{"formula": "amorphous HfO2 on monolayer WSe2", "case": "Se atom (bonded to 3 W at 2.49 to 2.51 Å; 3.5 Å from the defect's centre; 1.4 Å into the monolayer WSe2 from the other interface) at a Se vacancy (charge -2; 1.6 Å into the monolayer WSe2 from the interface) in a stack", "xc": "HSE06 ΔSCF on HSE06+D3(BJ) geometries", "remark": "atoms' shifts narrowly missed their lab check; one small model of the interface", "Se 3d core-level shift (CLS) referenced to the same atom in the defect-free cell [eV]": -0.92}
{"formula": "2H-MoS2", "sg": "P63/mmc", "case": "O on S's site next to Se on S's site, 2H polytype, at the measured lattice, charge 0, atom: Se with 3 Mo at 2.51 to 2.54 Å, 5 S at 3.12 to 3.23 Å and 1 O at 3.19 Å, part of the defect", "xc": "r²SCAN ΔSCF", "remark": "such values missed their lab check, which had only other elements", "ΔE_B(Se 3d) relative to Se_S (q = 0) [eV]": -0.04, "initial-state Se 3d binding-energy shift with respect to the Se_S defect with charge 0 [eV]": -0.04, "final-state contribution to the Se 3d core-level shift relative to Se on the S site in charge state 0 [eV]": 0.00}
{"formula": "c-silicon", "case": "Se_Si–Ni_i pair, charge +2, atom: Se with 1 Ni at 2.33 Å and 4 Si at 2.45 to 2.68 Å, part of the defect", "xc": "HSE06 ΔSCF on r²SCAN geometries", "remark": "such values missed their lab check, which had only other elements; one k-point can split like atoms by about 0.3 eV; less sure, as charge may have moved towards the hole", "ΔE_B(Se 3d) relative to Se_Si (q = 0) [eV]": 1.13}
{"formula": "zinc-blende ZnSe", "sg": "F-43m", "case": "Sn_Zn, charge 0, atom: Se with 3 Zn at 2.43 Å and 1 Sn at 2.82 Å, 2.8 Å from the defect", "xc": "PBEsol ΔSCF on r²SCAN geometries", "remark": "such values missed their lab check, which had only other elements", "Se 3d core-level shift relative to the perfect crystal [eV]": -0.40}